Calculated properties

At the DFT-PBEsol level, a (010)-oriented Pb2CdSeTe2 surface (space group Imm2) (9.3 Å thin film) shows a surface energy per unit area of 0.25 J m⁻².
According to BEEF-vdW, the point defect Zr_Mg⁰ in MgZr3O (space group Pm-3m) (35 atoms per supercell, pure elements as reference) has a ΔE_f of -0.47 eV.
According to optPBE-vdW, cesium bifluoride (space group C2/m) (remark: doubtful) has a hole conductivity effective mass (directional harmonic mean) of 3.533 m_e.
At the MACE-MPA-0+D3(BJ) (machine-learned potential) level, the point defect Cd_Hg⁰ in CdHgZn2Se4 (space group P1) (32 atoms per supercell, pure elements as reference) shows a ΔE_f of -0.80 eV.
According to vdW-DF-cx, a (110)-oriented Sc2PtPd surface (space group Fm-3m) (13.8 Å thin film) has a DOS within ~0.2 eV of E_F of 0.699 states/eV per atom.
At the hybrid DFT (HSE06) level, Cu substituting for Ag in LaPd4Ag2 (space group I4/mmm) (1 in 8) shows a DOS within ~0.4 eV of E_F of 0.296 states/eV per atom.
According to DFT-PBEsol, La5Lu3Si8O28 (space group P1) has a low-frequency dielectric constant of 12.7.
According to r²SCAN+rVV10, a (110)-oriented elpasolite Rb2NaNiF6 surface (11.8 Å thin film) has a net magnetic moment μ of 0.17 μ_B/atom.
At the bond-order (force field) level, a (10-10)-oriented Cd6Se5Te surface (space group P31m) (6.5 Å thin film) shows a surface energy per unit area of 0.72 J m⁻².
According to PET-OMAD-S (machine-learned potential), Ba3Ag2Zn4 (space group C2/m) has an average volume per atom of 27.5 Å^3/atom.
According to LAK, MgZnGe3O8 (space group Cm) (remark: doubtful: it includes the strain energy of another functional's geometry) has a ΔE_f of -2.03 eV atom⁻¹.
At the r²SCAN+rVV10+SOC level, a (110)-oriented AuSbTe surface (space group C2/c) (8.4 Å thin film) (remark: doubtful: it includes the strain energy of another functional's geometry) shows a surface energy per unit area of 0.35 J m⁻².
At the DFT (r2SCAN) level, Hf4ZrC5 (space group I4/m) shows a ΔE_f of -1.13 eV atom⁻¹.
At the PBEsol+DMFT level, La2Nb2O5S2 (space group I4/mmm) shows a largest paramagnetic-state d-shell local moment at long times of 0.298 Bohr magnetons and a largest unscreened (instantaneous) d-shell local moment of 1.501 Bohr magnetons.
According to r²SCAN+D3(BJ), the point defect Hf_Ta (site 1 of 2) in 4Hc-tantalum diselenide (1/16 substitution) (remark: doubtful: the cells may differ in a second way, such as a distortion that only some of them made, so their differences needn't come from the stated change) has a DOS within ~0.4 eV of E_F of 0.545 states/eV per atom.
At the DFT-PBEsol level, Ga substituting for Cd (site 1 of 3) in Cd3SbBr3 (space group Pm) (1 in 12) shows a calculated largest spacing between adjacent energy levels near the Fermi level of 0.464 eV and a calculated energy gap between occupied and unoccupied states of 0.000 eV.
At the DFT-PBEsol level, MoSi2O6 (space group C2/c) shows a DOS within ~0.4 eV of E_F of 0.152 states/eV per atom.
At the hybrid DFT (HSE06) level, As substituting for Se (site 1 of 3) in Cs2GeSe3 (space group C2/m) (1 in 18) shows an a of 14.67 angstrom, a b of 7.529 angstrom, a c-axis lattice parameter of 10.66 angstrom, an avg. dopant–NN distance (2 neighbors) of 2.444 angstrom and an atomic volume change ΔΩ/Ω_0 of 0.471 %.
At the DFT (r2SCAN) level, LaRu2Al2B (space group P4/mmm) shows a calculated energy gap of 0.00 eV.
At the DFT-PBEsol level, the point defect V_Y⁰ in YFeSi (space group P4/nmm) (24 atoms per supercell, pure elements as reference) shows a ΔE_f of 3.59 eV.
According to DFT (r2SCAN), the point defect Mo_Si in Ti3C2Si (space group P6_3/mmc) (1/8 substitution) has a substitution energy of 2.40 eV.
According to vdW-DF-cx, SrCaAg (space group P-1) has a DOS within ~0.4 eV of E_F of 0.748 states/eV per atom.
According to sX-LDA, the point defect Cu_Ag in AgP3O8 (space group C2/m) (1/4 substitution) has a calculated largest spacing between adjacent energy levels near the Fermi level of 4.459 eV and a calculated energy gap between occupied and unoccupied states of 4.459 eV.
According to DFT (r2SCAN), a (110)-oriented Ti5S4 surface (space group I4/m) (13.2 Å thin film) has a DOS within ~0.2 eV of E_F of 0.655 states/eV per atom.
According to DFT-PBEsol, Zn substituting for B in Ba2SrB2O6 (space group R-3m) (1 in 8) has a total spin magnetic moment of the cell of 0.999 Bohr magnetons and a maximum site-projected spin moment of 0.164 Bohr magnetons.
According to PET-OMat-S (machine-learned potential), a neutral Cd vacancy in CdPd3O4 (space group Pm-3n) (32-atom cell, from the pure elements) has a ΔE_f of 1.09 eV.
According to vdW-DF-C09, Hg3Zn3Se2S2Te2 (space group Cm) (remark: doubtful: it includes the strain energy of another functional's geometry) has a ΔE_mix vs. Cm Hg3Zn3Se4Te2 and Cm Hg3Zn3S4Te2 of -7.403 meV/atom.
At the r²SCAN+D3(BJ) level, the point defect Va_S⁰ (site 4 of 7) in W3VS7Te (space group P3m1) (36-site supercell) shows a DOS within ~0.4 eV of E_F of 0.144 states/eV per atom, an electron spin polarization in an energy window around E_F of -40.25 %, a total spin magnetic moment of the cell of 2.672 Bohr magnetons and a maximum site-projected spin moment of 0.810 Bohr magnetons.
At the DFT-PBEsol level, the point defect Mo_Ti in ilmenite-type zinc metatitanate (1/8 substitution) shows a total spin magnetic moment of the cell of 2 Bohr magnetons and a maximum site-projected spin moment of 0.948 Bohr magnetons.
At the DFT (r2SCAN) level, Pd6Cu2Ge (space group C2/m) shows a DOS within ~0.2 eV of E_F of 0.423 states/eV per atom.
According to DFT-PBEsol, the point defect Ag_Au in Au2In3 (space group P-3m1) (Ag doping level: 16.7%) has a DOS within ~0.4 eV of E_F of 0.344 states/eV per atom.
At the DFT (r2SCAN) level, the point defect Se_Cu (site 2 of 2) in kesterite-type copper zinc germanium sulfide (1/8 substitution) (remark: doubtful: a label or description may not fit the structure that was computed) shows an avg. dopant–NN distance (4 neighbors) of 2.479 angstrom.